First-principles data

Fe6Co2NiSi3 (space group Imm2) / DFT-HSE06 / density of electronic states g(E) within roughly 0.4 eV on either side of the Fermi level 0.273 states/eV per atom / spin polarization around the Fermi energy -1.04 % / largest atomic spin magnetic moment 3.149 μB
Si2GeC (space group C2/m) / DFT-PBEsol / density of electronic states g(E) within roughly 0.4 eV on either side of the Fermi level 0.162 states/eV per atom / max. Γ phonon freq. (computed cell) 728.2 cm-1 / energy of mixing ΔE_mix (reference states: SiGe and SiC, both in space group C2/m) 112.5 meV per atom